First-principles data

formula & space group & case & measured & method & remark & result \\
\hline
TaCoGe2 & P4/nmm & - & - & HSE06 & - & formation energy -0.1 eV/atom \\
Li2RhGa & F-43m & -2.4% biaxial strain in the (001) plane & - & LDA & - & density of electronic states g(E) within roughly 0.2 eV on either side of the Fermi level 0.328 states/eV per atom; mean carrier speed at the Fermi energy 7.587 10⁵ m/s \\
Hf2NiRh & P4/mmm, No. 123 & - & - & HSE06 & - & calculated electronic band gap 0.0 eV \\
Ba2Fe3O5 & Immm & - & - & SevenNet-0 (machine-learned potential) & - & average volume per atom 15 Å³ per atom \\
Ga3AlNP3 & Amm2 & - & - & MN12-SX & - & calculated direct band gap 0.373 eV \\
TaPt3Se6Te2 & P3m1, No. 156 & - & - & HSE06+D3(BJ) & - & calculated electronic band gap 0.0 eV \\
NaSc2NbO6 & R3, No. 146 & - & - & MACE-MPA-0 (machine-learned potential) & - & elastic modulus C44 50.66 GPa; Hill-averaged Poisson ratio 0.287; isotropic aggregate VP 6.914 km s⁻¹; transverse acoustic velocity vT in polycrystalline form 3.779 km s⁻¹; Debye temperature from elastic constants 540.5 K \\
TaNbN & Cm, No. 8 & under biaxial strain of -1.5% in the (001) plane & - & PET-OMAD-S (machine-learned potential) & - & average volume per atom 13 Å³ per atom \\
chromium titanium aluminum carbide & P6_3/mmc, No. 194 & -2% axial strain in the [0001] direction & - & PBEsol+DMFT & - & largest long-lived d-shell local moment in the paramagnetic state 0.566 μ_B; largest instantaneous d-electron local moment 1.981 μ_B; quasiparticle mass enhancement 1/Z 1.534 \\
TaW5 & C2/m, No. 12 & - & - & HSE06 & - & Debye temperature from elastic constants 367.6 K \\
ruthenium monosilicide & P6_3/mmc, No. 194 & - & RuSi (phase not stated): formation enthalpy = -67 kJ/mol (298 K) & RPA@r2SCAN & - & formation energy -0.3 eV/atom \\
BaEr2MnO5 & Immm, No. 71 & - & - & PET-OMat-S (machine-learned potential) & - & average volume per atom 14 Å³ per atom \\
Li4Au3Sb & I4/mmm, No. 139 & - & - & PBEsol & - & density of electronic states g(E) within roughly 0.2 eV on either side of the Fermi level 0.173 states/eV per atom; isotropic shear modulus μ (Hill approximation) 29.28 GPa; isotropic Young's modulus in the Voigt–Reuss–Hill (VRH) scheme 75.54 GPa; elastic modulus C11 118.3 GPa; elastic modulus C12 41.54 GPa; elastic modulus C13 39.83 GPa \\
LuNi4Ga2Al & R-3m, No. 166 & under biaxial strain of -0.5% in the (10-10) plane & - & r2SCAN & - & average volume per atom 14 Å³ per atom \\
MnFePdNi5 & Amm2 & - & - & PBEsol & - & average volume per atom 11 Å³ per atom \\
KTaO2 & P6_3/mmc, No. 194 & - & - & HSE06 & - & calculated direct band gap 1.950 eV \\
Ce2Ag2O2TeS & Imma & - & - & r2SCAN & - & net magnetic moment μ 0.2 μ_B/atom \\
BaAl2V2O8 & P-3 & - & - & PBEsol & - & formation energy -2.7 eV/atom \\
carbon dioxide & P4_2/mnm, No. 136 & P = 4 GPa & - & MVS & - & calculated electronic band gap 7.8 eV \\
LiLuS2 & R-3m, No. 166 & - & - & PBEsol & - & average volume per atom 19 Å³ per atom \\
KSbSe2 & P4/mbm, No. 127 & - & - & PBEsol & - & density of electronic states g(E) within roughly 0.2 eV on either side of the Fermi level 0.648 states/eV per atom; elastic modulus C11 36.34 GPa; elastic modulus C12 3.21 GPa; elastic modulus C13 6.52 GPa; elastic modulus C33 85.61 GPa; elastic modulus C44 0.80 GPa \\
CuSn2 & Fm-3m, No. 225 & - & - & PBEsol & doubtful & density of electronic states g(E) within roughly 0.2 eV on either side of the Fermi level 0.479 states/eV per atom; mean carrier speed at the Fermi energy 10.95 10⁵ m/s \\
Ba2AgIn2O6 & C2/m, No. 12 & - & - & PBEsol & - & calculated electronic band gap 0.0 eV \\
In5HfN6 & C2/m, No. 12 & - & - & PBEsol & - & average volume per atom 13 Å³ per atom \\